DFT results

1. orthorhombic Au1 Ge4 K3 (Pmmn): HSE06 calculated electronic band gap 1.21 eV
2. orthorhombic F1 Hg1 O2 Sc1 (Pmmm): HSE06 total (electronic + ionic) dielectric constant 7.9
3. HgSbO3 (P-31m): HSE06 calculated min. direct gap 2.21 eV, mass per unit volume 6.71 g/cm³
4. tetragonal Be2 P3 Zn2 (I4̄m2): r2SCAN cell volume per atom 16.2 A^3/atom
5. trigonal Cd1 In1 Li1 S2 (P3m1): r2SCAN cell volume per atom 23.4 A^3/atom
6. tetragonal Cu2 Si1 Te4 Zn1 (I4̄): HSE06 calculated min. direct gap 1.55 eV, mass per unit volume 5.63 g/cm³, energy relative to competing phases -11 meV per atom; vs observed: Cu2 Si1 Te4 Zn1 (stannite, I-42m): band gap = 1.47 eV (300 K, direct), density = 5.77 g/cm³ (300 K, X-ray)
7. α-TeO₂ (P4₁2₁2): r2SCAN electron effective mass m* 1.08 mₑ
8. rhombohedral Ag1 Pd2 Se3 Te3 (R3), wavelength: 633, thickness: 10: r2SCAN minimum plasma energy over polarizations 4.60 eV, ratio of the second-largest to the largest principal plasma energy 0.98, reflectance (633 nm) 78 %, −Re(ε)/Im(ε) at a wavelength of 633 nm 0.97, CIE L* 91, red–green coordinate a* -1
9. Au2HgTl2Bi (R3m): r2SCAN formation enthalpy -0.01 eV/atom
10. zavaritskite (BiOF): HSE06 formation enthalpy -1.76 eV/atom
11. monoclinic Bi1 Ga1 O3 (Cm): PBEsol net magnetization 0.00 Bohr magnetons per atom
12. 3R-WS₂: HSE06 calculated min. direct gap 2.30 eV; vs observed: smallest direct gap = 2.06 eV (3R, 77 K, A exciton transition energy, exciton binding not added)